DFT results

Si(100)-(2×1) surface with all dimers doubly occupied by F (one per dimer atom), one impact of a neutral 5 eV Cl atom, incident along the normal, on a line that passes 1.31 Å from Si 2.5 Å below the top and 0.63 Å from Si 3.9 Å below the top, slab at 0 K by r²SCAN (remark: not checked against measurements; one trajectory, not a mean) → post-impact energy change, relaxed slab holding the Cl plus departed species at rest, referenced to the pristine slab plus free projectile -1.78 eV
α-cristobalite SiO2(101) surface with 4.9 F atoms per nm², one impact of a neutral 25 eV Ar atom, incident along the normal, aimed at a point 0.1 Å from the highest Si atom, on a line that passes 0.72 Å from F 1.3 Å above the top and 0.10 Å from Si 0.1 Å below the top, slab at 0 K by PBEsol on r2SCAN geometries (remark: not checked against measurements; one trajectory, not a mean) → total-energy difference, final state (relaxed slab, departed species at rest) minus initial state (undisturbed slab, free projectile) 3.67 eV
adsorbate-free Si0.5Ge0.5(100) with p(2×2) dimer buckling, one impact of a neutral 25 eV Ar atom, incident along the normal, aimed at a point 0.1 Å from the highest Si atom, on a line that passes 0.10 Å from Si 0.9 Å below the top and 1.97 Å from Ge 3.1 Å below the top, slab at 0 K by RPBE on r2SCAN geometries (remark: not checked against measurements; not converged with the k-mesh; one trajectory, not a mean) → total-energy difference, final state (relaxed slab, departed species at rest) minus initial state (undisturbed slab, free projectile) 5.09 eV
bare W(110), one impact of a neutral 75 eV Ar atom, incident along the normal, aimed at a point 0.1 Å from the middle of the widest gap between the top atoms, on a line that passes 1.57 Å from W at the top and 1.73 Å from W at the top, slab at 0 K by RPBE on r2SCAN geometries (remark: not checked against measurements; an atom ended towards the impact's periodic image; a longer run might end differently; one trajectory, not a mean) → total-energy difference, final state (relaxed slab, departed species at rest) minus initial state (undisturbed slab, free projectile) 3.13 eV
bare MgO(100), one impact of a neutral 50 eV Ar atom, incident along the normal, aimed at a point 0.1 Å from the middle of the widest gap between the top atoms, on a line that passes 1.40 Å from O at the top and 1.45 Å from Mg at the top, slab at 0 K by r²SCAN (remark: not checked against measurements; one trajectory, not a mean) → post-impact energy change, relaxed slab holding the Ar plus departed species at rest, referenced to the pristine slab plus free projectile 7.33 eV
bare Cu(111), one impact of a neutral 75 eV Ar atom, incident along the normal, aimed at a point 0.1 Å from the highest Cu atom, on a line that passes 0.10 Å from Cu at the top and 1.36 Å from Cu 2.1 Å below the top, slab at 0 K by RPBE on r2SCAN geometries (remark: not checked against measurements; the pseudopotentials make the closest collision's repulsion too high; one trajectory, not a mean) → total-energy difference, final state (relaxed slab, departed species at rest) minus initial state (undisturbed slab, free projectile) 1.35 eV
fluorinated monoclinic HfO2(-111) with 18.3 × 10¹⁴ F atoms/cm², one impact of a neutral 25 eV Ar atom, incident at 55° from the normal, on a line that passes 1.61 Å from F 1.2 Å above the top and 1.79 Å from F 0.3 Å above the top, slab at 0 K by r2SCAN+rVV10 on r2SCAN geometries (remark: not checked against measurements; one trajectory, not a mean; too near zero to tell its sign) → total-energy difference, final state (relaxed slab, departed species at rest) minus initial state (undisturbed slab, free projectile) 0.02 eV
bare TiN(100) surface, one impact of a neutral 5 eV Cl atom, incident along the normal, aimed at a point 0.1 Å from the highest Ti atom, on a line that passes 0.10 Å from Ti 0.2 Å below the top and 0.10 Å from N 2.2 Å below the top, slab at 0 K by r2SCAN+rVV10 on r2SCAN geometries (remark: not checked against measurements; one trajectory, not a mean) → post-impact energy change, relaxed slab holding the Cl plus departed species at rest, referenced to the pristine slab plus free projectile -4.15 eV